DFT results

| Crystal | Symmetry | Case | Method | Calculated Eg [eV] |
|---|---|---|---|---|
| cubic ScRuCd2 | Fm-3m | lattice parameters set to ScRuGa2 values | r²SCAN | 0.00 |
| trigonal HfTiSi2C4 | P3m1 | - | B3LYP | 2.31 |
| tetragonal CdSn2ZnO4 | P4mm | lattice parameters set to MgSn2ZnO4 values | DFT-LDA | 0.92 |
| monoclinic ordered In0.75Al0.25N | Cm | - | DFT-LDA | 0.47 |
| monoclinic Na2ZnO2 | P2_1/c | - | HSE06@PBE | 3.05 |
| tetragonal ordered Mg2Si0.5Ge0.5 | P4/mmm | +3% uniaxial strain parallel to [100] | GGA-PBE | 0.00 |
| Mn2AlSb | P21 | +1.6% biaxial strain in the (100) plane | GGA-PBE | 0.00 |
| trigonal InB2AlN4 | P3m1 | - | HSE06@PBE | 1.67 |